First-principles data

HISS gives rhombohedral Na₂Ga₂S₃Se [R3m] (in the In₂Ga₂S₃Se lattice) a calculated band gap of 0.0 eV.
r2SCANh gives tetragonal MgBeGe₂P₄ [I4̄] a calculated band gap of 2.0 eV.
HSEsol+SOC predicts that La2PdZnAs2O2 [P-4m2] (+1.6% uniaxial strain along [100], other dimensions held) has a calculated band gap of 0.0 eV.
GW (G0W0 from HSE06) gives wurtzite magnesium telluride [P6₃mc] a calculated band gap of 4.2 eV. When it is measured, the band gap is 3.49 eV (β, wurtzite, direct).
hybrid DFT (HSE06) predicts that rhombohedral Cs₃PS₃ [R3m] (uniaxial [11̄00] strain of +0.75%) has a calculated band gap of 3.3 eV.
r2SCANh gives tetragonal RbCdP [P4/nmm] (in the KCdP lattice) a calculated band gap of 1.4 eV.
DFT (PBEsol) predicts that cubic PdNiInSn [F4̄3m] has a calculated band gap of 0.0 eV.
hybrid DFT (HSE06) gives trigonal MoPt₂Se₄Te₂ [P3̄m1] a calculated band gap of 0.0 eV.
DFT (PBEsol) predicts that SnSi4 [C2/m] has a calculated band gap of 0.1 eV.
hybrid DFT (HSE06) gives In7AlSb8 [F-43m] a calculated band gap of 0.5 eV.
hybrid DFT (HSE06) gives HgZnTe2 [P-4m2] (+3% biaxial strain in the (001) plane) a calculated band gap of 0.9 eV.
hybrid DFT (HSE06) predicts that Si2Te3 [R-3m] (on the lattice of Ge2Te3) has a calculated band gap of 0.0 eV. As measured, unstrained Si2Te3 (hexagonal, P-31c) has a band gap of 1.89 eV.
MS-PBEl gives hexagonal La₂InCuSi₂ [P6̄m2] a calculated band gap of 0.0 eV.
DFT (PBEsol) gives Zr2Ta2Pt [I4/mmm] a calculated band gap of 0.0 eV.
DFT (r2SCAN) predicts that rhombohedral ZnAg [R3̄m] has a calculated band gap of 0.0 eV. As measured, ZnAg (phase not stated) has a band gap of 0 eV (metallic, no gap).
hybrid DFT (HSE06) gives tetragonal NiGa₂Se₄ [I4̄] (remark: doubtful) a calculated band gap of 0.9 eV.